Calculated properties

InN (indium(III) nitride) by DFT-HSE06 -> distance from In to N (the 4 nearest N) 2.16 Å, stretching force constant between In and N (the 4 nearest N) 6.9 eV/Å²
gas-phase reaction WCl6 + NH3 → WCl5(NH2) + HCl by PBE0-D3(BJ) (remark: not checked against measurements) -> reaction enthalpy at 298 K 5.6 kJ/mol, reaction entropy at 298 K and 1 bar 13 J/(mol K)
dissociative electron attachment to gas-phase CH$_2$FCHF yielding F⁻ and C$_2$H$_3$F, parent molecule: 1,2-difluoroethyl radical by B2GP-PLYP-D3(BJ)//ωB97X-D3(BJ) (remark: not checked against measurements) -> thermochemical threshold energy at 0 K -1.42 eV
amorphous SiO_x network with stoichiometry x = 1.5 (represented by Si$_{44}$O$_{66}$), reaction Si-Si + H2O → Si-OH + H-Si of one molecule with one Si-Si bond, at one 2.41 Å bond picked for a low transition state, with the attacked Si bonded to 2 O and 2 Si, and the leaving Si to 4 Si at angles of 97°, 118° and 121° to the bond by transition-state theory on r2SCAN+rVV10 (remark: not checked against measurements; the glass is a bond-switching model; may be several orders of magnitude too high; no tunnelling or back reaction) -> log10 of the rate constant in s⁻¹ (once the molecule is beside the bond, 25 °C) -5.9, log10 of the rate per bond in s⁻¹ (in equilibrium with the gas at 1 bar, 25 °C) -13.4